DFT results

Q: What does rev-vdW-DF2 give for Mo(111) with adsorbed SiF (remark: some starts fell apart, so it may be short-lived)?
A: The shortest Si–Mo bond length between adsorbate and surface is 2.56 angstrom and the d(F–Si) in the adsorbate is 1.65 angstrom.